Calculations on BiSb₃Se₂Te₄ [Pm] with r2SCAN+rVV10 (remark: doubtful: the gap is so narrow that the bands may be inverted) yield a direction-averaged hole mass mh (harmonic mean) of 0.116 m_0.
Calculations on Sr₃As₂ [P-3m1] with DFT (r2SCAN) (remark: doubtful: it relaxed to a cell whose proportions differ from the given one's by over 8%) yield a direction-averaged hole mass mh (harmonic mean) of 0.497 m_0, a modulus of rigidity (Hill average) of 12.83 GPa, an aggregate Young's modulus Y (VRH) of 33.22 GPa, an elastic stiffness constant C11 of 64.97 GPa, an elastic stiffness constant C12 of 30.50 GPa and an elastic stiffness constant C13 of 29.42 GPa.
With DFT-PBEsol, we obtain for CaTlInCl₄ [Cm] a direction-averaged hole mass mh (harmonic mean) of 1.659 m_0 and a largest normal-mode wavenumber at the simulation cell's Brillouin-zone center of 238.8 1/cm.
Calculations on LuH₂I [R-3m] with optB88-vdW yield a direction-averaged hole mass mh (harmonic mean) of 0.333 m_0.
Calculations on KAlSiO₄ [I-4] with vdW-DF-cx yield a direction-averaged hole mass mh (harmonic mean) of 2.696 m_0.
With DFT-PBEsol, we obtain for Al₆P₅As [C222] a direction-averaged hole mass mh (harmonic mean) of 0.324 m_0, a modulus of rigidity (Hill average) of 44.64 GPa, an aggregate Young's modulus Y (VRH) of 113.8 GPa, a VRH Poisson's ratio of 0.275 and an empirically predicted hardness HV of 6.741 GPa.
Calculations on CsLiCdTe2 [I-4m2] with WC yield a direction-averaged hole mass mh (harmonic mean) of 0.373 m_0.
Calculations on LiBeZrAu [F-43m] with WC (remark: doubtful) yield a direction-averaged hole mass mh (harmonic mean) of 0.403 m_0.
With DFT-PBEsol, we obtain for BaSrBiAsO₆ [R3] a direction-averaged hole mass mh (harmonic mean) of 0.984 m_0, a modulus of rigidity (Hill average) of 19.33 GPa, an aggregate Young's modulus Y (VRH) of 55.35 GPa, an elastic stiffness constant C11 of 191.4 GPa and an elastic stiffness constant C12 of 121.4 GPa.
Calculations on RbAgMgCl₄ [I4mm] with DFT (r2SCAN) yield a direction-averaged hole mass mh (harmonic mean) of 2.675 m_0.
Calculations on Cs₄Au₄Se₂TeS [Imm2] with DFT (r2SCAN) yield a direction-averaged hole mass mh (harmonic mean) of 0.793 m_0.
Calculations on Na₂In₂TeSe₃ [C2] with PBEsol+D3(BJ) yield a direction-averaged hole mass mh (harmonic mean) of 0.460 m_0.
Calculations on NaBSiS4 [I-4] with HLE16 (remark: doubtful) yield a direction-averaged hole mass mh (harmonic mean) of 1.093 m_0.
Calculations on Ca4BiTe2Br [I4/mmm] with DFT (r2SCAN) yield a direction-averaged hole mass mh (harmonic mean) of 0.506 m_0.
With MVS, we obtain for Hg3SSeTe [Imm2] a direction-averaged hole mass mh (harmonic mean) of 0.163 m_0.
With hybrid DFT (HSE06), we obtain for Sr₃CaS₃O [Amm2] a direction-averaged hole mass mh (harmonic mean) of 0.779 m_0.
With MS2, we obtain for NaAlS2 [R3m] a direction-averaged hole mass mh (harmonic mean) of 0.799 m_0.
Calculations on Mg₃HgZn₂S₂Se₄ [P1] with DFT (LDA) (remark: doubtful) yield a direction-averaged hole mass mh (harmonic mean) of 0.357 m_0.
With hybrid DFT (HSE06), we obtain for K₄Ga₃BC₄ [Imm2] a direction-averaged hole mass mh (harmonic mean) of 0.354 m_0.
Calculations on LiSc2NbO6 [R3] with DFT-PBEsol (remark: doubtful) yield a direction-averaged hole mass mh (harmonic mean) of 3.531 m_0.
With DFT (r2SCAN), we obtain for Pb₄HgS₃Se₂ [R3m] a direction-averaged hole mass mh (harmonic mean) of 0.453 m_0.
Calculations on MgBeSn₂P₂As₂ [P1] with TASK yield a direction-averaged hole mass mh (harmonic mean) of 0.264 m_0.
With DFT (r2SCAN), we obtain for Ca2SnSiAs4 [I-4] a direction-averaged hole mass mh (harmonic mean) of 0.361 m_0.
With SG4, we obtain for Li₂AgAuTiS₄ [I222] a direction-averaged hole mass mh (harmonic mean) of 0.700 m_0.
With DFT-PBEsol, we obtain for B₂PN [P-4m2] (remark: doubtful: the gap is so narrow that the bands may be inverted) a direction-averaged hole mass mh (harmonic mean) of 0.245 m_0.
With DFT (r2SCAN), we obtain for Pb₂SiS₄ [P2₁/m] (remark: doubtful: two programs disagree under PBEsol) a direction-averaged hole mass mh (harmonic mean) of 0.674 m_0.
With mBJ, we obtain for BeCdZn₂Se₄ [Cm] a direction-averaged hole mass mh (harmonic mean) of 0.493 m_0.
Calculations on CaZnSi2N4 [I-4] with DFT-PBEsol (remark: doubtful) yield a direction-averaged hole mass mh (harmonic mean) of 3.142 m_0.
With DFT-PBEsol, we obtain for CsBaCl₃ [P4/mbm] (remark: doubtful) a direction-averaged hole mass mh (harmonic mean) of 2.144 m_0.
Calculations on Al₂SSe₂ [Imm2] with DFT (r2SCAN) yield a direction-averaged hole mass mh (harmonic mean) of 1.258 m_0, a modulus of rigidity (Hill average) of 22.19 GPa, an aggregate Young's modulus Y (VRH) of 54.28 GPa, a VRH Poisson's ratio of 0.223 and a longitudinal wave velocity of the polycrystalline aggregate of 4.324 km s⁻¹.
With DFT (LDA), we obtain for KNaCa₂Cl₂Br₄ [Amm2] a direction-averaged hole mass mh (harmonic mean) of 1.177 m_0 and a mixing energy relative to KCaClBr₂ and NaCaClBr₂ in the Cmcm structure of 1.792 meV per atom.
Calculations on Pb₄SnSe₂Te₃ [R3m] with DFT (LDA) (remark: doubtful) yield a direction-averaged hole mass mh (harmonic mean) of 0.116 m_0.